Simulation summary

Task: estimate the B2GP-PLYP-D3(BJ)//ωB97X-D3(BJ) result for the gas-phase dissociative ionization e⁻ + AlHPh → AlPh⁺ + H + 2 e⁻ (remark: not checked against measurements).
Answer: thermochemical onset at 0 K 9.42 eV

Q: What does DFT-r2SCAN give for Ir on Ru's site in RuAl (Pm-3m)?
A: The relaxation volume V_rel calculated with a supercell of 216 lattice sites is 0.1 Å³, the minimum interatomic distance between the defect atom and Al is 2.59 Å and the net atomic charge of the Ir defect atom from Bader analysis is -2.67 e.

Task: estimate the HSE06 on r²SCAN geometries result for an O atom (bonded to 1 In, 1 Ga and 1 Zn; 2.72 Å from the defect) at an O vacancy holding one H (charge +1; as H on metal; the missing O was bonded to 1 Ga and 2 Zn; nearest metals Zn at 2.1 Å, Ga at 2.2 Å, Zn at 2.5 Å, Zn at 3.3 Å and Ga at 3.8 Å) in low-density a-InGaZnO4 (ρ = 5.53 g/cm³) (remark: such values missed their lab check; a learned potential made the glass; includes a lasting rearrangement of the glass).
Answer: electric quadrupole coupling constant C_Q of the O-17 nucleus 4.79 MHz

Q: What does DFT-PBEsol give for Ta5N6 (#193) (geometry optimized at the r²SCAN level)?
A: The ballistic-limit conductance per cross-sectional area, current crossing the (0001) plane is 0.495 ×10¹⁵ S/m², the ballistic-limit conductance per cross-sectional area, current crossing the (10-10) plane is 0.371 ×10¹⁵ S/m², the ballistic-limit conductance per cross-sectional area, current crossing the (11-20) plane is 0.369 ×10¹⁵ S/m² and the ballistic-limit conductance per cross-sectional area, current crossing the (10-11) plane is 0.410 ×10¹⁵ S/m².

Q: What does DFT-HSE06 give for F on O's site next to a vacancy of Al in α-Al2O3 (R-3c) (charge 0, spin 1, about C1 symmetry, nucleus: Al with 6 O at 1.85 to 1.99 Å, 1.86 Å from the atom with the most spin) (remark: the isotropic part lacks core polarization)?
A: The aluminum-27 A-tensor principal value closest to zero is -8.56 MHz, the principal ²⁷Al hyperfine coupling of second-largest magnitude is -10.6 MHz and the largest-magnitude principal value of the ²⁷Al hyperfine tensor is -10.7 MHz.

Q: What does optB86b-vdW on r²SCAN geometries give for Cu_{Nb} in NbC (#225) (rich conditions defined by equilibrium with the elemental solids or by vacancy formation energies falling to zero, other intermetallic or compound phases disregarded) (remark: not checked against measurements)?
A: The Cu impurity formation energy in the Nb-rich limit, referenced to bulk Cu is 3.33 eV and the Cu impurity formation energy in the C-rich limit, referenced to bulk Cu is 3.20 eV.

Q: What does DFT-HSE06 give for the O_{i}–O_{i} complex in alpha-quartz SiO2 (#154) (charge -1, spin 1/2, about C1 symmetry, nucleus: O with 2 Si at 1.61 to 1.64 Å, 2.42 Å from the atom with the most spin)?
A: The ¹⁷O Fermi contact term is -1.34 MHz, the anisotropic ¹⁷O hyperfine coupling constant b (A∥ = a + 2b) is -4.10 MHz, the C_Q(¹⁷O) is -5.64 MHz, the η_Q is 0.09, the N↑ − N↓ in the atom's Voronoi cell is 0.019 electrons and the atomic p spin population ρ_p (PAW sphere) is 0.017 electrons.

Task: estimate the ωB97M-V//r²SCAN+rVV10 result for atomic F adsorbed on bare hexagonal La2O3(0001) (coverage 0.83 per nm²) (remark: not checked against measurements).
Answer: energy of adsorption, negative when adsorption is favorable -2.56 eV and E_ads (vs. ½ F2) -1.74 eV

Task: estimate the r²SCAN-D4//rev-vdW-DF2 result for solid Ti(C5Me5)(C3H3N2)Cl2 (C3H3N2 has SMILES c1cn[n-]c1) (molecular solid, space group: P21/c, formula units per primitive cell: 4) (remark: the same calculation in rev-vdW-DF2 missed its lab check on differences between like compounds).
Answer: electronic sublimation energy (no vibrational corrections) 114.1 kJ mol⁻¹, Δ_subH at 298 K (approximated by static Δ_subE − 2RT) 109.1 kJ mol⁻¹ and D4 vdW part of the vibrationless sublimation energy 66.4 kJ mol⁻¹

Task: estimate the vdW-DF2 result for C2H2 adsorbed on bare W(110) (coverage 0.88 per nm², intact) (remark: the same calculation in r2SCAN+rVV10 missed its lab check).
Answer: energy of adsorption, negative when adsorption is favorable -3.25 eV

Q: What does r²SCAN+rVV10 give for AlN (wurtzite), Mg content 4.17% and Ge content 4.17% of cation sites (σ = 0, single SQS configuration, Al44Mg2Ge2N48)?
A: The CN_eff(N) is 4.0 and the average bond length l_av of N is 1.892 Å.

Task: estimate the r²SCAN ΔSCF on HSE06 geometries result for the mean line of the regular Si atoms inside the Si in a stack of Al-doped HfO2/SiO2 on Si(001) (remark: one small model of the interface).
Answer: binding energy of the Si 2p core level from the top of the silicon valence band, calibrated using one experimental line 99.28 eV

Task: estimate the RPBE//r²SCAN+rVV10 result for the reaction N-H* + SiH2Cl2 → N-SiHCl2* + H2 (first ligand exchange) on β-phase Si3N4(0001) at coverages of 6.0 NH2 nm⁻² and 6.0 NH nm⁻² (in-plane supercell area of 1.50 nm²) (remark: r2SCAN+rVV10 missed its lab check on barriers; other bonds change too).
Answer: ΔE‡ relative to the adsorbed reactants 1.21 eV, relative energy of the TS (separated reactants = 0) 1.59 eV, reverse barrier from the adsorbed products 1.92 eV and overall barrier for reaction and desorption, taken as the largest uphill energy difference from any earlier to any later state 1.59 eV

Q: What does ωB97M-V without VV10//ωB97X-D3(BJ) give for gaseous YCl2(SMe) (name: dichloro(methanethiolato)yttrium) (remark: not checked against measurements)?
A: The mean static electronic polarisability is 15.1 Å³.

Task: estimate the r²SCAN+rVV10 result for the reaction HfCpCl3 → Hf(C5H5)Cl2* + Cl* (HfCpCl3 = trichloro(cyclopentadienyl)hafnium) on amorphous TiO2 film surface with an areal OH density of 4.1/nm² (A = 1.46 nm² per cell) (remark: one patch of a glass that a learned potential made; the saddle may be that of another motion).
Answer: d_TS(Hf–O) of the bond formed in the reaction 2.16 Å, d_TS(Cl–Ti) of the bond formed in the reaction 2.38 Å, Hf–Cl separation at the saddle point for the bond that breaks 3.55 Å and lower bound on the imaginary frequency along the reaction coordinate at the transition state 20 1/cm

Q: What does CCSD(T)//PBE0-D3(BJ) give for the gas-phase reaction TiMe4 + H2O → TiMe3(OH) + CH4 (remark: not checked against measurements)?
A: The reaction enthalpy at 298 K is -181.2 kJ mol⁻¹.

Task: estimate the DFT-PBEsol result for B2 CdSc (#221).
Answer: a-axis lattice constant 3.485 Å
Experiment gives CdSc (Pm-3m) a = 3.513 Å (CsCl type, 298 K).

Task: estimate the ωB97M-V//r²SCAN+rVV10 result for the reaction SiCl2(g) + Cl* → SiCl3* (insertion in a surface bond) at a surface Sn atom next to Ge on (2×1) phase of Cl-covered Ge(001) (A = 2.56 nm² per surface cell) (remark: not checked against measurements).
Answer: reaction energy relative to the separated reactants -2.02 eV

Q: What does DFT-HSE06 give for Zr on In's site in bixbyite In2O3 (Ia-3) (on the 24d site with 6 O neighbours at a mean 2.19 Å)?
A: The r_min(Zr–O), charge state q = +1 is 2.06 Å and the distance of the Zr atom from the lattice site, charge +1 is 0.01 Å.

Q: What does r²SCAN+rVV10 give for orthorhombic Pca2_1 Hf0.5Zr0.5O2 with Al and Ce on 6.25% and 3.12% of the cation sites and compensating V_O on 1.56% of the O sites (σ = 0, single SQS configuration, Zr15Hf14Al2CeO63)?
A: The average Z*_Born(Al) is 3.43 e, the average Z*_Born(Hf) is 5.20 e, the average Z*_Born(Zr) is 5.31 e, the average Z*_Born(Ce) is 5.38 e and the average Z*_Born(O) is -2.62 e.

Q: What does rev-vdW-DF2 give for CCN* → C2* + N* on the Si-terminated Mo3Si(110) surface?
A: The TS C···N distance (bond cleavage) is 2.03 Å, the abs(ν_imag) at the TS, rigid slab is 398 1/cm, the transition-state net Bader charge of the adsorbate is -3.42 e and the zero-point energy correction to the forward activation energy is -0.07 eV.

Task: estimate the PBEsol on HSE06 geometries result for the V_{Ga}–V_{N} complex in wurtzite GaN (#186) (charge +3, spin 3/2, about Cs symmetry, nucleus: Ga with 4 N at 1.93 to 1.94 Å, 1.94 Å from the atom with the most spin, mean of 2 alike, the higher in isotropic coupling's size of 2 such) (remark: a state with opposed spins is lower; the ground state is unsure).
Answer: ⁶⁹Ga quadrupolar coupling constant C_Q 9.99 MHz and N↑ − N↓ in the atom's Voronoi cell -0.001 electrons

Task: estimate the DFT-r2SCAN result for N_{i} in m-HfO2 (N↑ − N↓ equivalent to 1 μB at q = +2 and 0 μB at q = +1) (remark: from an extrapolated curve; such values missed their lab check).
Answer: reorganization energy in charge state +2, from the optimized geometry of charge state +1 1.67 eV and Huang–Rhys factor on the q = +2 potential energy surface, starting from the q = +1 structure 51

Q: What does DFT-r2SCAN give for the V_{Mg}–V_{Mg} complex in B1 MgO (global-minimum configuration found for each charge state) (remark: the supercell may bias an open shell's anisotropy; not checked against measurements)?
A: The lowest principal value of the force dipole tensor at defect charge q = -2, Fermi level at the top of the valence band (positive when it dilates the crystal) is 2.1 eV, the P_2 (principal elastic dipole components ordered P_1 ≤ P_2 ≤ P_3, positive = expansive), q = -2, E_F = E_VBM is 5.8 eV and the largest principal value of the elastic dipole tensor in charge state -2 with the Fermi level at the VBM (positive for lattice expansion) is 10.5 eV.

Task: estimate the r²SCAN+rVV10 result for a periodic (110) heterostructure of alternating B1-phase MgO and CaO layers (2 and 2 cation planes in turn, stress-free, space group Pmmn, pseudocubic axes a ≤ b) (remark: not checked against measurements).
Answer: cell parameter a 4.470 Å, lattice parameter b 4.470 Å, c-axis lattice constant 4.579 Å, V_cell/Z 22.88 Å³ and largest departure of a unit-cell angle from 90° 0.9 °

Q: What does binary-encounter-Bethe (BEB) theory on Hartree-Fock orbitals with an ωB97M-V threshold give for gaseous MoCl4(NEt2) (name: tetrachloro(diethylamido)molybdenum) (remark: not checked against measurements; its ionization threshold is unsure; Hartree-Fock's electronic state may differ from DFT's)?
A: The σ_max (total electron-impact ionization) is 28.0 Å² and the electron ionization (EI) cross-section peak energy is 74 eV.

Task: estimate the r²SCAN+rVV10 on rescaled rev-vdW-DF2 geometries result for substitutional Ni on one Si site 4.5 Å below the Si-terminated IrSi(011) surface (shortest axis b, longest axis c) (remark: the same calculation in rev-vdW-DF2 missed its lab check on pure metals).
Answer: E_f(Ni_Si) referenced to solid Si and FM bulk Ni 2.93 eV

Task: estimate the DFT-r2SCAN result for an O atom (bonded to 1 Ga and 2 Zn; 3.64 Å from the defect) at interstitial H (charge +1; as a hydroxyl; nearest metals Ga at 2.4 Å, In at 2.4 Å, In at 2.7 Å, Zn at 2.8 Å and Zn at 3.0 Å) in amorphous In-Ga-Zn oxide (In:Ga:Zn = 2:1:2) (remark: not checked against measurements; a learned potential made the glass; without the cell's charged background, about 0.2 eV higher per unit of positive charge; with the core hole its sign may differ).
Answer: initial-state contribution to the O 1s binding energy shift from the average over O atoms in the defect-free film -0.15 eV and O 1s binding energy shift in the initial-state approximation, relative to the same atom without the defect 0.24 eV

Task: estimate the harmonic transition-state theory on r²SCAN+rVV10//rev-vdW-DF2 result for the CH3C(C)CO* fragmentation step giving CH3CC* + CO* on an Ru(0001) slab (remark: the same calculation in rev-vdW-DF2 missed its lab check on barriers).
Answer: decadic logarithm of the forward rate coefficient in s⁻¹ at 200 °C 5.5, decadic logarithm of the forward rate coefficient in s⁻¹ at 300 °C 7.0, decadic logarithm of the forward rate coefficient in s⁻¹ at 400 °C 8.1 and log10 of the reverse rate constant in s⁻¹ at 300 °C, per site at unit coverages 0.2

Q: What does r²SCAN+rVV10 give for perovskite SrTiO3:Zr (1 Zr_Ti per 4 f.u.) ((111) film, +2% epitaxial strain, P1 phase, pseudocubic setting a ≤ b ≤ c) (remark: not checked against measurements; for one orientation of the dopants)?
A: The cell parameter a is 3.979 Å, the lattice parameter b is 3.983 Å, the c-axis lattice constant is 4.010 Å, the V_cell/Z is 63.49 Å³, the mean bridging-anion bond angle between neighbouring octahedra is 166.5 ° and the largest departure of a unit-cell angle from 90° is 1.5 °.

Task: estimate the r²SCAN+rVV10 result for rock-salt GaN doped with 25 at.% Y (cation basis) (σ = 0, single SQS configuration, Ga36Y12N48) (remark: not checked against measurements).
Answer: unit-cell parameter a 4.466 Å

Q: What does optB88-vdW//rev-vdW-DF2 give for the reaction NiCp(NO)* → Ni(Cp)* + NO* on Si-terminated NiSi2(111) (remark: the same calculation in rev-vdW-DF2 missed its lab check)?
A: The activation energy (E_a) relative to the adsorbed reactant state is 0.55 eV and the energy of the activated complex relative to the reactant in the gas phase is -1.16 eV.